With r2SCAN, we obtain for the Σ41 (443)[1-10] symmetric tilt grain boundary in bcc W a nearest-neighbour W–W spacing (minimum) of 2.41 Å.